With r²SCAN+rVV10, we obtain for an unsupported 5-cation-layer Hf0.5Zr0.5O2 (111) slab cleaved from the monoclinic P21/c phase (alternating Hf/Zr layers, coverage of 2 H2O per 49 Å² surface cell on each side) (remark: this method missed its lab check) a surface energy (mean of both faces, relative to the crystal and free H2O at 0 K) of 0.5 J/m2 and an energy of adsorption on the initially bare film, per H2O (negative when energetically favoured) of -1.758 eV. With r²SCAN+rVV10, we obtain for an unsupported 6-cation-layer HfO2 (100) slab cleaved from the monoclinic P21/c phase (1 O per face in a 27 Å² surface unit cell, each replaced with 2 Cl) (remark: not checked against measurements) a surface energy (mean of both faces, relative to the crystal and free HCl and H2O at 0 K) of 1.3 J/m2, an energy measured from bulk monoclinic (P21/c) and reservoirs of free HCl and H2O at 0 K of 356.8 meV per cation, an E(products) − E(reactants) per O replaced by 2 Cl when the clean slab reacts with HCl and liberates H2O of -1.598 eV, a vacuum-level difference ΔE_vac between the two sides (absolute value) of 0.00 eV and an ionization energy shift with respect to the bare film (referenced to the bulk band edge, average of both faces) of 0.68 eV. Calculations on a freestanding (010)-oriented antipolar Pbca ZrO2 thin film with a thickness of 5 cation layers (indexed with a = 10.1 Å, b = 5.3 Å, c = 5.1 Å, no adsorbates) with r²SCAN+rVV10 (remark: not checked against measurements) yield a surface energy (mean of both faces) of 2.0 J/m2, a ΔE_tot w.r.t. the bulk P21/c phase of 652.9 meV per cation, a relative energy of the parent bulk polymorph, referenced to bulk monoclinic P21/c of 21.0 meV per cation and a vacuum-level difference ΔE_vac between the two sides (absolute value) of 0.00 eV.